VPt3 [No. 59] | HSE06 | mean density of states in a window of roughly ±0.2 eV centred on EF 0.502 states/eV per atom | Hill shear modulus 75.54 GPa | isotropic Young's modulus in the Voigt–Reuss–Hill (VRH) scheme 207.8 GPa | ΔE relative to Pm-3m 173.3 meV per atom | ν (Hill average) 0.376 | longitudinal wave velocity of the polycrystalline aggregate 4.555 km/s
Cd5Al2 [I4/mmm], at 2.5 GPa | LDA | mean density of states in a window of roughly ±0.2 eV centred on EF 0.288 states/eV per atom
Re2MoTe6 [C2/m], at 2 GPa | HLE17 | mean density of states in a window of roughly ±0.2 eV centred on EF 0.641 states/eV per atom
MnNbZn4 [No. 216] | LDA | mean density of states in a window of roughly ±0.2 eV centred on EF 0.845 states/eV per atom | spin polarisation in the vicinity of the Fermi level 47.72 % | maximum local spin moment 2.464 μ_B
Sr2FeWSe6 [Fm-3m] | LDA | mean density of states in a window of roughly ±0.2 eV centred on EF 0.819 states/eV per atom | spin polarisation in the vicinity of the Fermi level -9.77 % | maximum local spin moment 2.765 μ_B
RuPt3Al4 [No. 123] | BLYP | mean density of states in a window of roughly ±0.2 eV centred on EF 0.276 states/eV per atom
LaYBi2 [P4/mmm] | HSE06 | mean density of states in a window of roughly ±0.2 eV centred on EF 0.081 states/eV per atom
SrCaIrRh3 [R3m] | r2SCAN | mean density of states in a window of roughly ±0.2 eV centred on EF 0.960 states/eV per atom
La4PTe2Se [No. 10], lattice fixed to that of La4PTe2S | LAK | mean density of states in a window of roughly ±0.2 eV centred on EF 0.423 states/eV per atom
La2Fe2CoPtB4 [No. 21], -0.75% axial strain in the [001] direction | PBEsol | mean density of states in a window of roughly ±0.2 eV centred on EF 0.507 states/eV per atom | strain energy Es 0.756 meV per atom | axial stress under uniaxial loading (tensile positive) -2.292 GPa
WCu7 [No. 225] | rVV10 | mean density of states in a window of roughly ±0.2 eV centred on EF 1.077 states/eV per atom
Cr3GaN [No. 63] | r2SCAN (remark: doubtful) | mean density of states in a window of roughly ±0.2 eV centred on EF 0.358 states/eV per atom | spin polarisation in the vicinity of the Fermi level 2.42 % | maximum local spin moment 2.529 μ_B
Ni3As2Te2 [No. 12] | MS-B86bl (remark: doubtful: the average over energy may be far from the value at the Fermi level itself, and can even change the other way) | mean density of states in a window of roughly ±0.2 eV centred on EF 0.542 states/eV per atom
Y4Au3Sb [No. 139], lattice fixed to that of Ca4Au3Sb | HSE06 | mean density of states in a window of roughly ±0.2 eV centred on EF 0.508 states/eV per atom
V7Ag [I4/mmm] | r2SCAN (remark: doubtful: the average over energy may be far from the value at the Fermi level itself, and can even change the other way) | mean density of states in a window of roughly ±0.2 eV centred on EF 1.013 states/eV per atom
ZrAu2Al [P63/mmc], -0.8% biaxial strain in the (0001) plane | r2SCAN | mean density of states in a window of roughly ±0.2 eV centred on EF 0.527 states/eV per atom | strain energy Es 1.879 meV per atom | half-trace of the in-plane stress tensor (compression negative) -1.906 GPa
Ag5Sn2 [No. 2] | r2SCAN+rVV10 | mean density of states in a window of roughly ±0.2 eV centred on EF 0.308 states/eV per atom
Ti2AlC MAX phase [No. 194] | HSE06 | mean density of states in a window of roughly ±0.2 eV centred on EF 0.239 states/eV per atom
Nb6MoRu [No. 47] | AM05 | mean density of states in a window of roughly ±0.2 eV centred on EF 0.683 states/eV per atom
CoPtNi2Si5 [No. 44], (001) plane strained biaxially by +4.5% | HSE06 | mean density of states in a window of roughly ±0.2 eV centred on EF 0.273 states/eV per atom
Cu3SbSe4 [I-42m], -1% uniaxial strain along [001] | AM05 | mean density of states in a window of roughly ±0.2 eV centred on EF 0.389 states/eV per atom | strain energy Es 0.233 meV per atom | axial stress under uniaxial loading (tensile positive) -0.316 GPa
Fe3Ni2 [No. 139] | PBEsol | mean density of states in a window of roughly ±0.2 eV centred on EF 1.182 states/eV per atom | maximum local spin moment 2.558 μ_B | magnetocrystalline anisotropy energy E_MCA (positive favors an easy axis) 0.077 meV per atom | MCA energy density (+ easy axis, − easy plane) 1.132 MJ/m³ | orbital part of the moment on the most strongly magnetic element 0.048 μ_B [lab value: Fe0.6Ni0.4 (alloy, Fm-3m): ordered moment = 2.44 μB (polycrystal, for Fe, 298 K, disordered, neutron scattering); Ni0.4Fe0.6 (alloy, Fm-3m): magnetic anisotropy constant = 0.001 MJ/m³ (single crystal, 298 K, nominal composition)]
LiFe3C [No. 221] | PBEsol | mean density of states in a window of roughly ±0.2 eV centred on EF 0.791 states/eV per atom | spin polarisation in the vicinity of the Fermi level -81.54 % | Hill shear modulus 89.45 GPa | isotropic Young's modulus in the Voigt–Reuss–Hill (VRH) scheme 232.8 GPa | C11 379.1 GPa | C12 103.4 GPa
ordered Mg0.625Cd0.375 [No. 65], lattice fixed to that of Mg5Ag3 | BEEF-vdW | mean density of states in a window of roughly ±0.2 eV centred on EF 0.312 states/eV per atom
hexagonal Sb2Te | rVV10 | mean density of states in a window of roughly ±0.2 eV centred on EF 0.060 states/eV per atom
ZrNb3C2P2 [P3m1] | r2SCAN+rVV10+SOC | mean density of states in a window of roughly ±0.2 eV centred on EF 0.245 states/eV per atom
Mn2AlInN [P4/mmm], on the lattice of Mn2FeInN | SCAN (remark: doubtful: it relaxed to a cell whose proportions differ from the given one's by over 8%) | mean density of states in a window of roughly ±0.2 eV centred on EF 0.543 states/eV per atom | spin polarisation in the vicinity of the Fermi level -43.29 % | maximum local spin moment 3.466 μ_B
Ni3Ag2Al [No. 12] | PBEsol | mean density of states in a window of roughly ±0.2 eV centred on EF 0.490 states/eV per atom
MgPd5Sn [No. 123] | PBEsol | mean density of states in a window of roughly ±0.2 eV centred on EF 0.614 states/eV per atom | Hill shear modulus 46.42 GPa | isotropic Young's modulus in the Voigt–Reuss–Hill (VRH) scheme 125.7 GPa | C11 175.5 GPa | C12 116.0 GPa | C13 132.5 GPa
Mg3Pd4Al [I4/mmm] | PBEsol | mean density of states in a window of roughly ±0.2 eV centred on EF 0.406 states/eV per atom
Cu2Ga2Sn [No. 164], lattice fixed to that of Rh2Ga2Sn | PBEsol | mean density of states in a window of roughly ±0.2 eV centred on EF 0.344 states/eV per atom
ordered In0.8Ga0.2Sb [No. 166] | EV93 | mean density of states in a window of roughly ±0.2 eV centred on EF 0.599 states/eV per atom